We ran r2SCAN+rVV10 on La3As2Se (Immm) and found that its formation enthalpy is -2.04 eV per atom. We ran HSE06+D3 on CaHgO2 (No. 166) and found that its formation enthalpy is -1.83 eV per atom. We ran r²SCAN on zirconium monogermanide (No. 62) and found that its formation enthalpy is -0.88 eV per atom. We ran r²SCAN on Ba4Nb2O9 (P321) and found that its formation enthalpy is -3.17 eV per atom.